| Crystal | System | Method | Remark | Result |
|---|---|---|---|---|
| aqueous reaction H2O2 + H16GeSi9 (SMILES [SiH2]1[SiH]2[SiH2][SiH]3[SiH2][SiH]1[SiH2][GeH]([SiH2]2)[SiH2]3) → H2O + H16GeOSi9 (SMILES [O]1[SiH2][SiH]2[SiH2][SiH]3[SiH2][SiH]([SiH2]2)[SiH2][GeH]1[SiH2]3) | undissociated species, c = 1 mol/L, pure H2O as implicit solvent only | LC-ωPBE-D3(BJ)/SMD//B3LYP-D4 | checked against only a few measurements | free-energy change ΔG from reactants to products at 25 °C -385.9 kJ mol⁻¹ |
| H2O2 + As(OH)2(OAs(OH)2) → As(OH)2(OOH) + As(OH)3 (in water) | undissociated species, c = 1 mol/L, pure H2O as implicit solvent only | PBE0-D3(BJ)/SMD//B3LYP-D4 | checked against only a few measurements | free-energy change ΔG from reactants to products at 25 °C -1.6 kJ mol⁻¹ |
| reaction SiF2(SiH3)2 + H3PO4 → SiF2(SiH3)(OP(O)(OH)2) + SiH4 in aqueous solution | undissociated species, c = 1 mol/L, pure H2O as implicit solvent only | ωB97M-V/SMD//B3LYP-D4 | checked against only a few measurements | free-energy change ΔG from reactants to products at 25 °C -117.2 kJ mol⁻¹; electronic energy of reaction -120.5 kJ mol⁻¹ |
| HBr + Sn(OH)3(OSn(OH)3) → SnBr(OH)3 + Sn(OH)4 (in water) | undissociated species, c = 1 mol/L, pure H2O as implicit solvent only | LC-ωPBE-D3(BJ)/SMD//B3LYP-D4 | checked against only a few measurements | free-energy change ΔG from reactants to products at 25 °C -75.0 kJ mol⁻¹ |
| H2O + Si(OH)3(SnH3) → Si(OH)4 + SnH4 (in water) | undissociated species, c = 1 mol/L, pure H2O as implicit solvent only | ωB97M-V/SMD//B3LYP-D4 | checked against only a few measurements | free-energy change ΔG from reactants to products at 25 °C -107.8 kJ mol⁻¹; electronic energy of reaction -91.6 kJ mol⁻¹ |
| reaction H2SO4 + Si(OH)3(OSi(OH)3) → Si(OH)3(OS(O)2(OH)) + Si(OH)4 in aqueous solution | undissociated species, c = 1 mol/L, pure H2O as implicit solvent only | r2SCAN-D4/SMD//B3LYP-D4 | checked against only a few measurements | free-energy change ΔG from reactants to products at 25 °C 14.3 kJ mol⁻¹ |
| H2O2 + Sn(OH)3(OGa(OH)2(H2O)) → Ga(OH)2(OOH)(H2O) + Sn(OH)4 (in water) | undissociated species, c = 1 mol/L, pure H2O as implicit solvent only | r2SCAN-D4/SMD//B3LYP-D4 | checked against only a few measurements | free-energy change ΔG from reactants to products at 25 °C 10.0 kJ mol⁻¹ |
| aqueous reaction H2SO4 + Sn(OH)2(CH3)(OSn(OH)2(CH3)) → Sn(OH)3(CH3) + Sn(OH)2(CH3)(OS(O)2(OH)) | undissociated species, c = 1 mol/L, pure H2O as implicit solvent only | ωB97M-V/C-PCM//B3LYP-D4 | checked against only a few measurements | free-energy change ΔG from reactants to products at 25 °C -13.7 kJ mol⁻¹ |
| the aqueous reaction H3PO4 + Si(OH)3(OSiH3) → H2O + Si(OH)2(OSiH3)(OP(O)(OH)2) | undissociated molecules at 1 mol/L in pure water, no explicit solvent | LC-ωPBE-D3(BJ)/SMD//B3LYP-D4 | checked against only a few measurements | free-energy change ΔG from reactants to products at 25 °C 3.9 kJ mol⁻¹ |
| the aqueous reaction CH3C(O)OOH + H14Si9 (SMILES [SiH2]1[SiH]2[SiH2][SiH]3[SiH2][SiH]1[SiH2][SiH]3[SiH2]2) → CH3COOH + H14OSi9 (SMILES O1[SiH2][SiH]2[SiH2][SiH]3[SiH2][SiH]1[SiH]([SiH2]2)[SiH2]3) | undissociated molecules at 1 mol/L in pure water, no explicit solvent | ωB97M-V/SMD//B3LYP-D4 | checked against only a few measurements | free-energy change ΔG from reactants to products at 25 °C -475.4 kJ mol⁻¹; electronic energy of reaction -483.0 kJ mol⁻¹ |
| aqueous reaction H3PO4 + Ga(OH)2(OGa(OH)2(H2O))(H2O) → P(O)(OH)2(OGa(OH)2(H2O)) + Ga(OH)3(H2O) | undissociated species, c = 1 mol/L, pure H2O as implicit solvent only | ωB97M-V/C-PCM//B3LYP-D4 | checked against only a few measurements | free-energy change ΔG from reactants to products at 25 °C 5.4 kJ mol⁻¹ |
| HCl + Si(OH)2(OSiH3)2 → SiH3(OH) + SiCl(OH)2(OSiH3) (in water) | undissociated species, c = 1 mol/L, pure H2O as implicit solvent only | DLPNO-CCSD(T)/CBS//B3LYP-D4 plus ωB97M-V/SMD solvation | checked against only a few measurements | free-energy change ΔG from reactants to products at 25 °C 20.2 kJ mol⁻¹ |